Simulation summary

[HSE06 hybrid DFT] orthorhombic VMo3Ru12 [Imm2] (remark: doubtful: it includes the strain energy of another functional's geometry): energy of mixing from VRu3 and MoRu3 in the P63/mmc structure = 10.92 meV/atom